First-principles data

We ran HISS on a tellurium-for-oxygen substitution (TeO) in bixbyite diindium trioxide in No. 206 (net spin 0 μB at charge +6 and 1 μB at charge +5, in a metastable form at charge +6) (remark: it has rearranged away from the named sites; a lower state was found; one charge is never the lowest (negative U); an unsure charge correction; one vibration describes it poorly; such values missed their lab check) and found that its Huang-Rhys parameter for charge state +6, from the relaxed geometry of charge state +5 is 53, its effective phonon frequency ħΩ for charge state +6 in the +6/+5 configuration coordinate diagram is 31 meV and its effective phonon frequency ħΩ for charge state +5 in the +6/+5 configuration coordinate diagram is 26 meV. We ran r2SCAN on r2SCAN+rVV10 geometries on a Ta atom (bonded to 5 Cl, and to As of the surface) of intact adsorbed TaCl5 on clean (110) surface of GaAs (coverage 0.74 per nm²) and found that its ground-state Bader charge of Ta is 2.40 e. When the removal of one surface atom as YF3(g) on fluorinated bixbyite Y2O3(111) slab with 3.1 F_bridge per nm² plus 2.1 adsorbed HF per nm² (1.94 nm² cell) is calculated with r2SCAN+rVV10 (remark: not checked against measurements; an upper bound), the removal energy of the most easily removed site found, with surface species providing any ligands is 8.11 eV. When an O atom (bonded to 2 Ga and 1 Zn; 2.62 Å from the defect) at an O vacancy holding one H (charge -1; as H on metal; the missing O was bonded to 2 Ga and 1 Zn; nearest metals Ga at 1.4 Å, Zn at 1.8 Å, Ga at 2.2 Å, Ga at 3.1 Å and Ga at 3.2 Å) in amorphous oxide of Ga and Zn in the atomic ratio 2:1 is calculated with HSE06 on r2SCAN geometries (remark: such values missed their lab check; a learned potential made the glass; metals trap two of the electrons), the ¹⁷O quadrupole coupling C_Q (eQV_zz/h) is 4.59 MHz.